Co5Pt(0001) slab (space group R-3m, No. 166); r2SCAN; work function: 5.03 eV
LiGa3SnP4(01-16) slab (space group P3m1, No. 156); r²SCAN+rVV10 (remark: may be polar); surface energy per unit area: 0.95 J/m²